Formula, Case, Theory, Remark, Result
single water molecule incorporated molecularly or as two hydroxyl groups in amorphous indium gallium zinc oxide (In:Ga:Zn = 10:1:1), "at a site beside a void where it rests at charge 0 as two hydroxyls, with O bonded to In at 2.12 Å, In at 2.14 Å, and O bonded to In at 2.12 Å, In at 2.18 Å, Fermi level at the conduction band minimum, against water vapour", HSE06 (relaxed in HSE06), "a learned potential made the glass; not checked against measurements, and a related check on crystals missed; without dispersion; one site in one model", charged-state formation energy (q = 0) -1.21 eV
interstitial O in non-crystalline Ga-Zn oxide of metal ratio Ga:Zn = 1:2, "at a site where it rests at charge 0 as a peroxide ion, with O bonded to Zn at 1.97 Å, Ga at 2.21 Å, Zn at 2.24 Å, and O bonded to Zn at 1.93 Å, Zn at 2.00 Å, Fermi level at the conduction band minimum, against ½O2", HSE06 (relaxed in HSE06), "a learned potential made the glass; not checked against measurements, and a related check on crystals missed; one site in one model; includes a lasting rearrangement of the glass", charged-state formation energy (q = -2) -1.34 eV